r²SCAN gives hexagonal DyMgAg (No. 189) an interband ε2 (3 eV) of 7.8 and an interband ε2 (5 eV) of 5.9.

r²SCAN predicts that orthorhombic Pd3Ga (No. 63) has an interband ε2 (0.5 eV) of 40, an interband ε2 (0.75 eV) of 36, an interband ε2 (1 eV) of 33, an interband ε2 (1.25 eV) of 30, an interband ε2 (1.5 eV) of 24 and an interband ε2 (2 eV) of 17.

r²SCAN predicts that orthorhombic La3Rh4Ge4 (No. 71) has an interband ε2 (0.5 eV) of 64, an interband ε2 (0.75 eV) of 46, an interband ε2 (1 eV) of 44, an interband ε2 (1.25 eV) of 26, an interband ε2 (1.5 eV) of 20 and an interband ε2 (2 eV) of 13.

r²SCAN predicts that trigonal TaRe3Be8 (No. 156) has an interband ε2 (0.5 eV) of 52, an interband ε2 (0.75 eV) of 46, an interband ε2 (1 eV) of 43, an interband ε2 (1.25 eV) of 35, an interband ε2 (1.5 eV) of 26 and an interband ε2 (2 eV) of 23.

r²SCAN predicts that hexagonal Ti6FeTe2 (No. 189) has an interband ε2 (0.5 eV) of 42, an interband ε2 (0.75 eV) of 43, an interband ε2 (1 eV) of 37, an interband ε2 (1.25 eV) of 34, an interband ε2 (1.5 eV) of 29 and an interband ε2 (2 eV) of 22.

r²SCAN gives monoclinic Ca3Al2Sn4 (No. 12) an interband ε2 (0.5 eV) of 9.4, an interband ε2 (0.75 eV) of 10, an interband ε2 (1 eV) of 20, an interband ε2 (1.25 eV) of 27, an interband ε2 (1.5 eV) of 29 and an interband ε2 (2 eV) of 21.

r²SCAN predicts that tetragonal Ta2MoPt (No. 123) has an interband ε2 (0.5 eV) of 58, an interband ε2 (0.75 eV) of 28, an interband ε2 (1 eV) of 21, an interband ε2 (1.25 eV) of 17, an interband ε2 (1.5 eV) of 26 and an interband ε2 (2 eV) of 48.

r²SCAN predicts that tetragonal HfTiZn (No. 107) has an interband ε2 (3 eV) of 14 and an interband ε2 (5 eV) of 7.5.

r²SCAN predicts that Nb5Pd4As4 (I4/m) has an interband ε2 (3 eV) of 15 and an interband ε2 (5 eV) of 9.8.

r²SCAN predicts that orthorhombic CaPd2Ga5 (No. 71) has an interband ε2 (0.5 eV) of 56, an interband ε2 (0.75 eV) of 54, an interband ε2 (1 eV) of 37, an interband ε2 (1.25 eV) of 39, an interband ε2 (1.5 eV) of 35 and an interband ε2 (2 eV) of 24.

r²SCAN gives Th2OsAg (P21/m) an interband ε2 (3 eV) of 17 and an interband ε2 (5 eV) of 8.9.

r²SCAN predicts that YScNi2Zn (Imm2) has an interband ε2 (3 eV) of 14 and an interband ε2 (5 eV) of 5.8.

r²SCAN+rVV10 gives orthorhombic BaMgPd (No. 63) an interband ε2 (0.5 eV) of 44, an interband ε2 (0.75 eV) of 40, an interband ε2 (1 eV) of 38, an interband ε2 (1.25 eV) of 24, an interband ε2 (1.5 eV) of 14 and an interband ε2 (2 eV) of 8.4.

r²SCAN gives cubic Hf6PtAu (No. 200) an interband ε2 (0.5 eV) of 59, an interband ε2 (0.75 eV) of 40, an interband ε2 (1 eV) of 34, an interband ε2 (1.25 eV) of 35, an interband ε2 (1.5 eV) of 34 and an interband ε2 (2 eV) of 36.

r²SCAN predicts that Sr2Au4ZnSn3 (P-4m2) has an interband ε2 (0.5 eV) of 48, an interband ε2 (0.75 eV) of 32, an interband ε2 (1 eV) of 25, an interband ε2 (1.25 eV) of 21, an interband ε2 (1.5 eV) of 20 and an interband ε2 (2 eV) of 19.

r²SCAN+rVV10 predicts that tetragonal BaAuTe2 (No. 122) has an interband ε2 (3 eV) of 6.6 and an interband ε2 (5 eV) of 7.7.

r²SCAN gives monoclinic LaPd9Au3 (No. 12) an interband ε2 (3 eV) of 14 and an interband ε2 (5 eV) of 5.0.

r²SCAN predicts that tetragonal SrIrZn3 (No. 129) has an interband ε2 (0.5 eV) of 23, an interband ε2 (0.75 eV) of 6.6, an interband ε2 (1 eV) of 6.0, an interband ε2 (1.25 eV) of 9.2, an interband ε2 (1.5 eV) of 17 and an interband ε2 (2 eV) of 19.

r²SCAN predicts that Y3Au4Al4 (Immm) has an interband ε2 (0.5 eV) of 54, an interband ε2 (0.75 eV) of 34, an interband ε2 (1 eV) of 27, an interband ε2 (1.25 eV) of 19, an interband ε2 (1.5 eV) of 19 and an interband ε2 (2 eV) of 17.

r²SCAN predicts that tetragonal HfIr4Zn2Sn (No. 123) has an interband ε2 (3 eV) of 17 and an interband ε2 (5 eV) of 10.

r²SCAN predicts that cubic Ca6Ag16N (No. 229) has an interband ε2 (3 eV) of 3.5 and an interband ε2 (5 eV) of 4.2.

r²SCAN gives tetragonal ZnGa (No. 123) an interband ε2 (3 eV) of 6.5 and an interband ε2 (5 eV) of 1.2.

r²SCAN predicts that tetragonal TiAgZn4 (No. 123) has an interband ε2 (3 eV) of 21 and an interband ε2 (5 eV) of 4.7.

r²SCAN gives Pd2CuIn (Pmmn) an interband ε2 (3 eV) of 7.6 and an interband ε2 (5 eV) of 6.1.

r²SCAN predicts that cubic U4Tc7Si6 (No. 229) has an interband ε2 (0.5 eV) of 26, an interband ε2 (0.75 eV) of 33, an interband ε2 (1 eV) of 46, an interband ε2 (1.25 eV) of 50, an interband ε2 (1.5 eV) of 39 and an interband ε2 (2 eV) of 34.

r²SCAN predicts that tetragonal Ba2Au3Zn4Bi (No. 115) has an interband ε2 (0.5 eV) of 81, an interband ε2 (0.75 eV) of 46, an interband ε2 (1 eV) of 37, an interband ε2 (1.25 eV) of 28, an interband ε2 (1.5 eV) of 26 and an interband ε2 (2 eV) of 18.

r²SCAN predicts that Ag2ZnAl (Pmm2) has an interband ε2 (3 eV) of 9.7 and an interband ε2 (5 eV) of 3.4.

r²SCAN gives hexagonal Y2ZnC (No. 194) an interband ε2 (0.5 eV) of 20, an interband ε2 (0.75 eV) of 38, an interband ε2 (1 eV) of 35, an interband ε2 (1.25 eV) of 17, an interband ε2 (1.5 eV) of 12 and an interband ε2 (2 eV) of 13.

r²SCAN predicts that cubic La2MnGa6 (No. 225) has an interband ε2 (3 eV) of 13 and an interband ε2 (5 eV) of 10.

r²SCAN predicts that Sc5Sb (Cmmm) has an interband ε2 (0.5 eV) of 62, an interband ε2 (0.75 eV) of 49, an interband ε2 (1 eV) of 34, an interband ε2 (1.25 eV) of 20, an interband ε2 (1.5 eV) of 15 and an interband ε2 (2 eV) of 12.

r²SCAN+rVV10 predicts that trigonal LiMn3Se2S4 (No. 164) has an interband ε2 (0.5 eV) of 30, an interband ε2 (0.75 eV) of 17, an interband ε2 (1 eV) of 13, an interband ε2 (1.25 eV) of 8.3, an interband ε2 (1.5 eV) of 11 and an interband ε2 (2 eV) of 12.

r²SCAN predicts that orthorhombic NdPd2Si (No. 62) has an interband ε2 (3 eV) of 12 and an interband ε2 (5 eV) of 7.8.